Calculated properties

transition-state theory on r2SCAN+rVV10 run on hydrogenated amorphous silicon, with 10% H (modelled as H12Si108), reaction Si-H + HF → Si-F + H2 of one molecule with one Si-H bond, at one 1.49 Å bond picked as typical, with the attacked Si bonded to 2 H and 2 Si, and the leaving H to 1 Si (remark: not checked against measurements; a learned potential made the glass; no tunnelling or back reaction) finished: log10 of the prefactor in s⁻¹ (including the zero-point term, 25 °C) = 14.5, log10 of the rate constant in s⁻¹ (once the molecule is beside the bond, 400 °C) = 6.3, log10 of the prefactor in s⁻¹ (including the zero-point term, 400 °C) = 13.7, log10 of the rate constant in s⁻¹ (once the molecule is beside the bond, 900 °C) = 9.2, log10 of the prefactor in s⁻¹ (including the zero-point term, 900 °C) = 13.4